[r2SCAN+rVV10] Si(100)-p(2×2) buckled-dimer surface, adsorbate-free, reaction SiMe3(NHSiMe3) → SiMe3* + NHSiMe3* (dissociative adsorption), simulation cell of area 1.18 nm²: Si–Si separation in the transition state (bond formed in the reaction) = 2.89 Å, TS bond length of the new N-Si bond = 1.89 Å, saddle-point distance R(Si···N) of the bond broken in the reaction = 2.06 Å